Zn₃CdSTe₃ [No. 160] by Stillinger-Weber (force field) -> Hill-averaged shear modulus GH 25.68 GPa, polycrystalline Young's modulus (Hill) 67.77 GPa, frequency of the highest optical mode at Γ in the computed cell 401.3 cm⁻¹, Cd₄STe₃–Zn₄STe₃ mixing energy (P-43m endmembers as reference) 9.026 meV atom⁻¹, Hill-averaged Poisson ratio 0.319, longitudinal wave velocity of the polycrystalline aggregate 4.203 km s⁻¹
TiCu2Ge [P4/mmm] by SevenNet-l3i5 (machine-learned potential) -> Hill-averaged shear modulus GH 43.07 GPa, polycrystalline Young's modulus (Hill) 116.0 GPa, single-crystal elastic constant C11 177.5 GPa, single-crystal elastic constant C12 131.3 GPa, single-crystal elastic constant C13 95.52 GPa, single-crystal elastic constant C33 151.3 GPa